According to r²SCAN+rVV10, an interstitial P atom (P_i) in cristobalite-like germanium diselenide in I-42d (remark: the guest may have taken a host atom's site) has a distance from the P atom to its nearest neighbour, Se (charge +1) of 2.25 Å.